First-principles data

Within DFT-PBEsol, tin on the gallium site (Sn(Ga)) in ordered In0.75Ga0.25P [Amm2] (-0.75% (001) epitaxial strain, dopant fraction 1/4) is found to have a substitution energy of 1.22 eV. Within DFT-PBE, silicon on the aluminum site (Si(Al)) (site 2 of 4) in ZrHfAl4C5 [Cm] (substitution level 1/12) is found to have a density of states within about 0.4 eV of the Fermi level of 0.092 states/eV per atom. Within SCAN, Zr substituting for La in LaB6 [Pm-3m] (1 in 4) (remark: doubtful: it includes the strain energy of another functional's geometry) is found to have a substitution energy of 3.29 eV. t-hafnium oxide(100) surface (16.2 Å thick film) was studied in PW91, where its electron affinity equals 2.18 eV. Experiment gives HfO2 (phase not stated) an electron affinity of 2.7 eV. Within DFT-PBEsol, W2NbCN2 [Cm] is found to have a density of states within about 0.4 eV of the Fermi level of 0.272 states/eV per atom. Within DFT (LDA), Ni2Pd3Co(100) surface [C2/m] (19.2 Å thick film) is found to have a surface energy of 1.86 J/m². ScInTe3 [Cm] was studied in DFT (LDA) (remark: doubtful: it includes the strain energy of another functional's geometry), where its formation energy equals -0.74 eV per atom. AuSrSi3 [I4mm] was studied in r2SCAN+D3(BJ), where its density of states within about 0.4 eV of the Fermi level equals 0.250 states/eV per atom. Within DFT-PBEsol, the (10-10) surface of wurtzite GaN [P63mc] (11.2 Å film) is found to have an ionization potential of 5.75 eV. In the lab, GaN (P63mc) shows an ionisation energy of 7.5 eV (p-type; sum of electron affinity and band gap). Zn2STe [R3m] was studied in SevenNet-0 (machine-learned potential), where its formation energy equals -0.58 eV per atom. Within HSE06@PBE, a (010) film of zirconia (thickness ~8 Å, Sn replacing the outermost Zr atoms) is found to have an ionization potential of 7.17 eV. Within DFT (r2SCAN), ordered In0.6Al0.4As0.4Sb0.6 [Imm2] is found to have a computed smallest direct gap of 0.302 eV. Within DFT-PBE, a neutral tin vacancy (V(Sn)) in ordered MgSn0.5Si0.5N2 [I-4] (32-atom supercell, referenced to the pure elements) (remark: doubtful: it includes the strain energy of another functional's geometry) is found to have a formation energy of 6.67 eV. Neutral scandium on the hafnium site (Sc(Hf)) in Hf2ScC3 [P-3m1] (calculated in a cell of 24 atoms) was studied in DFT-PBEsol, where its density of states within about 0.4 eV of the Fermi level equals 0.365 states/eV per atom. A neutral H interstitial in In2GaAlO6 [R3] (40-atom cell) was studied in DFT-PBEsol, where its largest shift of a host atom equals 0.390 Å. Y3AlF12 [Im-3m] was studied in DFT (r2SCAN), where its density equals 2.946 g/cm³, its mean distance to the nearest neighbour equals 1.997 Å, its lattice constant a equals 8.378 Å, its mean distance from Y to its 6 nearest neighbours equals 2.169 Å and its mean distance from Al to its 6 nearest neighbours equals 1.872 Å. ordered Al0.7In0.1Ga0.2P [Pm] was studied in MACE-MPA-0+D3(BJ) (machine-learned potential), where its shear modulus (Hill average) equals 41.38 GPa, its Young's modulus (Hill average) equals 108.3 GPa, its highest zone-centre vibration of the computed cell equals 464.6 cm⁻¹ and its energy of mixing from In4GaP5 and Al4GaP5 in the R3m structure equals 7.182 meV/atom. AgTi3(111) surface [Pm-3m] (11.7 Å thick film) was studied in EAM (force field), where its surface energy equals 1.20 J/m². Within DFT-PBE, Al3PAs2(11-20) surface [P3m1] (9.9 Å thick film) is found to have a surface energy of 0.75 J/m². Within DFT (r2SCAN), delta-Ni3Nb(100) surface (8.5 Å thick film) (remark: doubtful: it includes the strain energy of another functional's geometry) is found to have a surface energy of 2.38 J/m². Neutral tin on the germanium site (Sn(Ge)) (next to 1 Si and 3 Sn) in ordered Sn0.3Ge0.3Si0.4 [Cm] (30-atom supercell, referenced to the pure elements) was studied in DFT-PBEsol (remark: doubtful), where its formation energy equals 0.41 eV. Within DFT-PBE, a neutral Li interstitial in ZrTe2 [P-3m1] (27-atom cell, Te-rich) (remark: doubtful: it includes the strain energy of another functional's geometry) is found to have a formation energy of -1.20 eV. Within DFT-PBEsol, the (100) surface of Pt4Pd [C2/m] (4.0 Å film) is found to have a mean distance to the nearest neighbour of 2.675 Å, a distance between the film's outermost nuclei of 2.603 Å and a shortest distance between two atoms of 2.672 Å. The (11-20) surface of PbCdSeTe [R3m] (8.7 Å film) was studied in PET-OMat-S (machine-learned potential), where its surface energy equals 0.13 J/m².